When LaPdMnGe2 in I-4m2 (at 20 GPa) is calculated with DFT-PBEsol, the ΔV/V is -12.99 %.
We ran DFT (LDA) on InAlPAs in P-4m2 and found that its calculated minimum direct band gap is 1.151 eV.